Simulation summary

formula & space group & method & E$_{hull}$ [meV/atom] & atomization energy per atom [eV per atom] & density [g/cm3] \\
\hline
MgInRhO$_4$ & P4$_1$22 & r²SCAN & 18 & 4.80 & 6.11 \\